Calculated properties

compound	space group	functional	ΔHf [eV/atom]	experimental value
cubic RhCuGa2	Fm-3m, no. 225	r2SCAN meta-GGA	-0.33	-
orthorhombic Na2PdSe2	Cmc2_1, no. 36	r2SCAN meta-GGA	-0.95	-
orthorhombic carbon (C)	Immm, no. 71	r2SCAN+rVV10	0.43	C (diamond, Fd-3m): formation enthalpy 1.88 kJ/mol (298 K, relative to graphite)
rhombohedral Y2Rh3In	R-3m, no. 166	r2SCAN meta-GGA	-0.74	-